Computed values

Si: the Si(001) surface with 1 Cl and 2 Ge added, structure 82f980 was studied in r²SCAN, where its relative energy (starting structure = 0) equals -1.95 eV.